First-principles data

monoclinic RuCa3C4 (space group C2/m) by r2SCAN -> 3d-projected local density of states at the Fermi level per eV per calcium atom 0.029, 4d-projected local density of states at the Fermi level per eV per ruthenium atom 0.034, 2p-projected local density of states at the Fermi level per eV per carbon atom 0.036
Ba5Ga2As (space group I4/mcm) by r2SCAN -> 5d-projected local density of states at the Fermi level per eV per barium atom 0.43, 4s-projected local density of states at the Fermi level per eV per gallium atom 0.017, 4p-projected local density of states at the Fermi level per eV per gallium atom 0.51, 4s-projected local density of states at the Fermi level per eV per arsenic atom 0.004, 4p-projected local density of states at the Fermi level per eV per arsenic atom 0.054
orthorhombic Sn2PdRh3 (space group Pmc21) by r2SCAN -> 4d-projected local density of states at the Fermi level per eV per rhodium atom 0.70, 4d-projected local density of states at the Fermi level per eV per palladium atom 0.28, 5s-projected local density of states at the Fermi level per eV per tin atom 0.043, 5p-projected local density of states at the Fermi level per eV per tin atom 0.17
monoclinic MnAgSrTe3 (space group P21/m) by r2SCAN+rVV10 -> 4d-projected local density of states at the Fermi level per eV per silver atom 0.075, 4d-projected local density of states at the Fermi level per eV per strontium atom 0.19, 3d-projected local density of states at the Fermi level per eV per manganese atom 0.32, 5s-projected local density of states at the Fermi level per eV per tellurium atom 0.017, 5p-projected local density of states at the Fermi level per eV per tellurium atom 0.69